DFT results

DFT-r2SCAN gives lanthanum oxide (La4O5) in No. 164 a net magnetization of 0.0 Bohr magnetons per atom. r2SCAN+rVV10 gives ZnSnO in P3m1 a net magnetization of 0.0 Bohr magnetons per atom. DFT-PBEsol predicts that cubic Ni4N has a net magnetization of 0.3 Bohr magnetons per atom. r2SCAN+rVV10 gives NiN2O2F4 in No. 14 a net magnetization of 0.0 Bohr magnetons per atom. r2SCAN+U gives actinium iron aluminum oxide (Ac2FeAlO6) in No. 125 a net magnetization of 0.0 Bohr magnetons per atom. DFT-r2SCAN gives ruthenium oxide (Ru3O4) in No. 10 a net magnetization of 0.0 Bohr magnetons per atom. HSE06+D3 predicts that BiNiO2F in No. 8 has a net magnetization of 0.0 Bohr magnetons per atom. DFT-r2SCAN predicts that GaNbO3 in Cm has a net magnetization of 0.0 Bohr magnetons per atom. r2SCAN+rVV10 gives calcium iridium oxide (Ca3IrO5) in No. 58 a net magnetization of 0.0 Bohr magnetons per atom. DFT-r2SCAN predicts that Rh4SnTe3 in P63/mmc has a net magnetization of 0.0 Bohr magnetons per atom. r2SCAN+U predicts that yttrium iron tantalum oxide (Y4FeTaO10) in No. 26 has a net magnetization of 0.0 Bohr magnetons per atom. r2SCAN+U predicts that nickel vanadium oxide (Ni3VO5) in No. 10 has a net magnetization of 0.1 Bohr magnetons per atom. r2SCAN+rVV10 gives Re3SiAs6 in No. 139 a net magnetization of 0.0 Bohr magnetons per atom. DFT-r2SCAN predicts that In2O in Cccm has a net magnetization of 0.0 Bohr magnetons per atom. r2SCAN+rVV10 predicts that cobalt gold molybdenum telluride (CoAu2Mo2Te5) in No. 2 (remark: the magnetic order is undecided) has a net magnetization of 0.1 Bohr magnetons per atom. DFT-r2SCAN predicts that Sr2SbF in No. 122 has a net magnetization of 0.0 Bohr magnetons per atom. r2SCAN+rVV10 predicts that CaB2C2 in No. 140 has a net magnetization of 0.0 Bohr magnetons per atom. DFT-r2SCAN gives technetium nitride (TcN) in No. 204 a net magnetization of 0.0 Bohr magnetons per atom. r2SCAN+rVV10 predicts that Hg2PoS in No. 122 has a net magnetization of 0.0 Bohr magnetons per atom. DFT-r2SCAN predicts that strontium oxide (SrO2) in No. 71 has a net magnetization of 0.0 Bohr magnetons per atom. DFT-r2SCAN gives barium germanide (Ba2Ge) in No. 129 a net magnetization of 0.0 Bohr magnetons per atom. r2SCAN+U gives MnTiIrO6 in Pc (remark: the magnetic order is undecided) a net magnetization of 0.3 Bohr magnetons per atom. r2SCAN+rVV10 gives cobalt titanium sulfide (Co3TiS5) in No. 8 a net magnetization of 0.1 Bohr magnetons per atom. DFT-r2SCAN gives thulium sulfide (Tm2S3) in No. 167 (remark: 4f moments left out) a net magnetization of 0.0 Bohr magnetons per atom.